- interstitial O near the interface of amorphous SiO2 on amorphous InGaZnO4 (model 2), 5.2 Å into the amorphous InGaZnO4 from interface 2, bonded to 1 O at charge +2, bonded to 1 Si + 2 Zn at charge -2: DFT-HSE06 (remark: one site in one model; the defect moves or rebonds away from this site) total spin magnetization in charge state 0 0.00 μ_B, length of the shortest bond formed by the O atom, with Ga, charge state 0 1.904 Å, intrinsic atomic orbital (IAO) partial charge of O in charge state 0 -0.99 e
- an O vacancy with added NH near the interface of amorphous Al2O3 on β-Ga2O3(-201), 1.1 Å into the amorphous Al2O3 from interface 1: DFT-HSE06 (remark: one site in one model; the passivant doesn't stay bonded at the defect) total spin magnetization in charge state +1 1 μ_B, largest Hirshfeld-projected spin on any one atom, an N atom, charge state +1 0.76 μ_B